Calculated properties

atomic I on MeCp/Ir(111) (1.9 MeCp per nm²) (1.61 nm² cell) was studied in rev-vdW-DF2 (remark: this method missed its lab check on clean surfaces; the clean surface's cell may differ in width), where its change in adsorbate binding energy from the clean surface (positive = weakened, negative = strengthened) equals 0.21 eV.
(CH3)2NNH2 on Ru(0001) precovered with 1.3 ethylbenzene molecules per nm² (1.59 nm² cell, PhEt: ethylbenzene) was studied in r2SCAN+rVV10//rev-vdW-DF2 (remark: the same calculation in rev-vdW-DF2 missed its lab check on clean surfaces; the clean surface's cell may differ in width), where its change in adsorbate binding energy from the clean surface (positive = weakened, negative = strengthened) equals 0.42 eV.
Within rev-vdW-DF2, adsorbed HF on Rh(111) with preadsorbed F at 11.9 atoms/nm² (1.01 nm² cell) (remark: this method missed its lab check on clean surfaces; an adsorbed state may be short-lived; it binds differently on the clean surface) is found to have a change in adsorbate binding energy from the clean surface (positive = weakened, negative = strengthened) of -0.47 eV.
Within rev-vdW-DF2, SiH2I2 adsorbed on Si-terminated CoSi2(111) precovered with 2.7 Me-amd per nm² (1.49 nm² cell, Me-amd: N,N'-dimethylacetamidinate) (remark: this method missed its lab check on clean surfaces; the layer has a lower arrangement that the search missed; the clean surface's cell may differ in width) is found to have a change in adsorbate binding energy from the clean surface (positive = weakened, negative = strengthened) of -0.18 eV.